Computed values

PtPdSr2H8 in C2/m, No. 12 / MACE-MPA-0 (machine-learned potential) / VRH shear modulus G 19.96 GPa / E_Hill 51.24 GPa / max. Γ phonon freq. (computed cell) 2104 cm-1 / enthalpy of mixing ΔH_mix from the Immm end members SrPtH4 and SrPdH4 -0.497 meV atom⁻¹ / Poisson's ratio from the Hill-averaged bulk and shear moduli 0.284 / longitudinal sound speed in the polycrystalline material 3.532 km s⁻¹
HfSi2GeO8 in Cmmm, No. 65 / TASK / calculated energy gap 4.89 eV